First-principles data

InGaSe2 in R3m / r2SCAN+D3(BJ) / theoretical energy gap 0.75 eV
Co$_{2}$KCs$_{2}$F$_{9}$ in P6$_{3}$/mmc / r2SCAN meta-GGA / maximum spin magnetic moment on a single atom 3.190 μ_B